Computed values

* Ta-terminated (0001) face of θ-TaN, ordered monolayer of the phosphonic acid C4H11O3P (R-PO(OH)2 → RPO3H* + ½ H2, R = butyl), 3.84 × 10¹⁴ molecules/cm², 2 per cell: rev-vdW-DF2 (remark: this kind of calculation missed its lab check; such tilts were far too large; a head's P has sunk onto the metal, so it's no plain phosphonate; a proton has passed between the heads, so the equation gives their average form) tail tilt ⟨θ⟩ from the surface normal 56 °
* Si(111), with one OH on each top Si atom, ordered monolayer of the silanetriol C10H7F17O3Si (O-H* + R-Si(OH)3 → O-Si(OH)2R* + H2O, R = 1H,1H,2H,2H-perfluorodecyl), 2.23 molecules per nm², 2 per cell: rev-vdW-DF2 (remark: this kind of calculation missed its lab check; such tilts were far too large; the silanes aren't cross-linked) tail tilt ⟨θ⟩ from the surface normal 54.5 °
* bare MgO(100), ordered monolayer of the thiol C10H5F17S (R-SH → RS* + H*, R = 1H,1H,2H,2H-perfluorodecyl, H* on a surface anion), 3.25 molecules per nm², 2 per cell: rev-vdW-DF2 (remark: this kind of calculation missed its lab check; such tilts were far too large; protons moved, so the layer isn't quite the equation's product) tail tilt ⟨θ⟩ from the surface normal 33.5 °
* clean Cu(100), ordered monolayer of the phosphonic acid C12H11O3P (R-PO(OH)2 → RPO3H* + ½ H2, R = biphenyl-4-yl), 3.94 × 10¹⁴ molecules/cm², 2 per cell: rev-vdW-DF2 (remark: this kind of calculation missed its lab check; such tilts were far too large) tail tilt ⟨θ⟩ from the surface normal 30 °
* adsorbate-free rutile-type GeO2(110), ordered monolayer of the phosphonic acid C18H39O3P (R-PO(OH)2 → RPO3H* + H*, R = octadecyl, H* on a surface anion), 3.74 × 10¹⁴ molecules/cm², 2 per cell: rev-vdW-DF2 (remark: this kind of calculation missed its lab check; sensitive to the slab's thickness; such tilts were far too large; protons moved, so the layer isn't quite the equation's product) tail tilt ⟨θ⟩ from the surface normal 50 °
* pristine m-HfO2(001), ordered monolayer of the thiol C6HF5S (R-SH → RS* + H*, R = pentafluorophenyl, H* on a surface anion), 2.53 × 10¹⁴ molecules/cm², 2 per cell: rev-vdW-DF2 (remark: this kind of calculation missed its lab check; such tilts were far too large; includes a rearrangement of the surface) tail tilt ⟨θ⟩ from the surface normal 53 °
* clean Ta(110), ordered monolayer of the phosphonic acid C6H7O3P (R-PO(OH)2 → RPO3H* + ½ H2, R = phenyl), 3.72 × 10¹⁴ molecules/cm², 2 per cell: rev-vdW-DF2 (remark: this kind of calculation missed its lab check; such tilts were far too large; a ring has leant over, and binds through its carbons) tail tilt ⟨θ⟩ from the surface normal 71 °
* Ge(111) with a full monolayer of atomic H in atop positions, ordered monolayer of the alkyne C8H6 (Ge-H* + R-C≡CH → Ge-CH=CHR*, R = phenyl), 4.81 × 10¹⁴ molecules/cm², 2 per cell: rev-vdW-DF2 (remark: this kind of calculation missed its lab check; such tilts were far too large) tail tilt ⟨θ⟩ from the surface normal 11.5 °
* clean Ir(111), ordered monolayer of the phosphonic acid C6H7O3P (R-PO(OH)2 → RPO3* + H2, R = phenyl), 5.24 × 10¹⁴ molecules/cm², 2 per cell: rev-vdW-DF2 (remark: this kind of calculation missed its lab check; such tilts were far too large) tail tilt ⟨θ⟩ from the surface normal 1 °
* clean Pt(111), ordered monolayer of the phosphonic acid C6H7O3P (R-PO(OH)2 → RPO3* + H2, R = phenyl), 5 × 10¹⁴ molecules/cm², 2 per cell: rev-vdW-DF2 (remark: this kind of calculation missed its lab check; such tilts were far too large) tail tilt ⟨θ⟩ from the surface normal 1 °
* bare tetragonal SrTiO3(001), SrO-ended, ordered monolayer of the sulfonic acid C8H18O3S (R-SO3H → RSO3* + H*, R = octyl, H* on a surface anion), 2.2 × 10¹⁴ molecules/cm², 2 per cell: rev-vdW-DF2 (remark: this kind of calculation missed its lab check; such tilts were far too large) tail tilt ⟨θ⟩ from the surface normal 78 °
* clean Al(111), ordered monolayer of the thiol C4H10S (R-SH → RS* + ½ H2, R = butyl), 4.15 × 10¹⁴ molecules/cm², 2 per cell: rev-vdW-DF2 (remark: this kind of calculation missed its lab check; such tilts were far too large) tail tilt ⟨θ⟩ from the surface normal 42.5 °
* clean tetragonal W2N(001) with the β-Mo2N structure, ordered monolayer of the carboxylic acid C7H6O2 (R-COOH → RCOO* + ½ H2, R = phenyl), 3.64 × 10¹⁴ molecules/cm², 2 per cell: rev-vdW-DF2 (remark: this kind of calculation missed its lab check; such tilts were far too large; a carboxylate has bent over, and binds through its carbon too; a ring has leant over, and binds through its carbons) tail tilt ⟨θ⟩ from the surface normal 27 °
* bare anatase TiO2(101) slab, ordered monolayer of the thiol C7H8S (R-SH → RS* + H*, R = benzyl, H* on a surface anion), 3.45 × 10¹⁴ molecules/cm², 2 per cell: rev-vdW-DF2 (remark: this kind of calculation missed its lab check; such tilts were far too large; protons moved, so the layer isn't quite the equation's product) tail tilt ⟨θ⟩ from the surface normal 45.5 °
* bare rutile SnO2(110), ordered monolayer of the alcohol C10H5F17O (R-OH → RO* + H*, R = 1H,1H,2H,2H-perfluorodecyl, H* on a surface anion), 1.86 molecules per nm², 2 per cell: rev-vdW-DF2 (remark: this kind of calculation missed its lab check; sensitive to the slab's thickness; such tilts were far too large) tail tilt ⟨θ⟩ from the surface normal 64.5 °
* clean TiN(100) surface, ordered monolayer of the sulfonic acid C18H38O3S (R-SO3H → RSO3* + ½ H2, R = octadecyl), 3.2 × 10¹⁴ molecules/cm², 2 per cell: rev-vdW-DF2 (remark: this kind of calculation missed its lab check; such tilts were far too large) tail tilt ⟨θ⟩ from the surface normal 56 °
* bare ZrN(100), ordered monolayer of the carboxylic acid C13H26O2 (R-COOH → RCOO* + ½ H2, R = dodecyl), 3.82 molecules per nm², 2 per cell: rev-vdW-DF2 (remark: this kind of calculation missed its lab check; such tilts were far too large) tail tilt ⟨θ⟩ from the surface normal 47 °
* clean Rh(111), ordered monolayer of the alcohol C18H38O (R-OH → RO* + ½ H2, R = octadecyl), 4.6 × 10¹⁴ molecules/cm², 2 per cell: rev-vdW-DF2 (remark: this kind of calculation missed its lab check; such tilts were far too large) tail tilt ⟨θ⟩ from the surface normal 37 °
* bare CoSi2(111), ending in a Si-Co-Si trilayer, ordered monolayer of the thiol C10H5F17S (R-SH → RS* + ½ H2, R = 1H,1H,2H,2H-perfluorodecyl), 3.28 × 10¹⁴ molecules/cm², 2 per cell: rev-vdW-DF2 (remark: this kind of calculation missed its lab check; such tilts were far too large) tail tilt ⟨θ⟩ from the surface normal 34 °
* α-quartz SiO2(0001) with 9.7 geminal silanols per nm², ordered monolayer of the aminosilane C10H12F5NSi (O-H* + R-SiMe2(NMe2) → O-SiMe2R* + HNMe2, R = pentafluorophenyl), 2.44 molecules per nm², 2 per cell: rev-vdW-DF2 (remark: this kind of calculation missed its lab check; such tilts were far too large) tail tilt ⟨θ⟩ from the surface normal 43.5 °
* clean NiAl(110) surface, ordered monolayer of the carboxylic acid C13H10O2 (R-COOH → RCOO* + ½ H2, R = biphenyl-4-yl), 4.33 × 10¹⁴ molecules/cm², 2 per cell: rev-vdW-DF2 (remark: this kind of calculation missed its lab check; such tilts were far too large) tail tilt ⟨θ⟩ from the surface normal 12 °
* clean Ag(111), ordered monolayer of the thiol C12H23F3S (R-SH → RS* + ½ H2, R = 12,12,12-trifluorododecyl), 3.97 × 10¹⁴ molecules/cm², 2 per cell: rev-vdW-DF2 (remark: this kind of calculation missed its lab check; without the metal adatoms that real thiolates bind; such tilts were far too large) tail tilt ⟨θ⟩ from the surface normal 47 °
* clean Co(0001), ordered monolayer of the carboxylic acid C7H5F9O2 (R-COOH → RCOO* + ½ H2, R = 1H,1H,2H,2H-perfluorohexyl), 3.81 × 10¹⁴ molecules/cm², 2 per cell: rev-vdW-DF2 (remark: this kind of calculation missed its lab check; such tilts were far too large) tail tilt ⟨θ⟩ from the surface normal 33 °
* clean W(110), ordered monolayer of C6H6O (R-OH → RO* + ½ H2, R = phenyl), 4.72 × 10¹⁴ molecules/cm², 2 per cell: rev-vdW-DF2 (remark: this kind of calculation missed its lab check; such tilts were far too large; a ring has leant over, and binds through its carbons) tail tilt ⟨θ⟩ from the surface normal 48.5 °
* clean GaN(10-10) surface, ordered monolayer of the amine C8H19N (R-NH2 → RNH2*, R = octyl), 4.06 × 10¹⁴ molecules/cm², 2 per cell: rev-vdW-DF2 (remark: this kind of calculation missed its lab check; such tilts were far too large; protons moved, so the layer isn't quite the equation's product) tail tilt ⟨θ⟩ from the surface normal 46 °
* clean Re(0001), ordered monolayer of the amine C6H7N (R-NH2 → RNH2*, R = phenyl), 3.81 × 10¹⁴ molecules/cm², 2 per cell: rev-vdW-DF2 (remark: this kind of calculation missed its lab check; such tilts were far too large; not every molecule is bonded to the surface; a ring has leant over, and binds through its carbons) tail tilt ⟨θ⟩ from the surface normal 70 °